Computed values

At the rigid-ion Morse (force field) level, Mg$_{6}$O$_{7}$Zn (R-3m) (uniaxial strain ε = +0.8% along [0001]) shows an energy difference ΔE with respect to the unstrained lattice of 0.503 meV atom⁻¹ and a σ (uniaxial, tension positive) of 2.143 GPa.

According to EAM (force field), MoWZr (Imma) has a volume of 18.4 A^3/atom.

At the PBEsol level, BCoNi (Ima2) shows a mean density of states in a window of roughly ±0.2 eV centred on E$_{F}$ of 1.107 states/eV per atom, a degree of spin polarisation around E$_{F}$ of -46.50 % and a highest spin moment of any atom of 0.673 Bohr magnetons.

At the PBEsol level, β-silver tetraiodomercurate (remark: without LO-TO splitting) shows an ω$_{max}$(Γ) of 130 cm-1.

At the PBE level, gahnite (zinc aluminate) (-0.8% (001) biaxial strain) shows an energy difference ΔE with respect to the unstrained lattice of 1.142 meV atom⁻¹ and a mean biaxial stress (tension positive) of -2.160 GPa.

At the SevenNet-l3i5 (machine-learned potential) level, Mg2Zn3Cd3O8 (Pm) shows a volume of 14.0 A^3/atom.

According to rigid-ion Morse (force field), GeO$_{4}$Ti (F-43m) (at 6 GPa) has a lowest zone-center optical phonon frequency (negative if imaginary) of -110.7 cm-1.

According to PBE, Al$_{9}$NbTaTi (Fmm2) (shear strain of +4.5% between the [001] and [010] directions) has a calculated bandgap of 0.00 eV.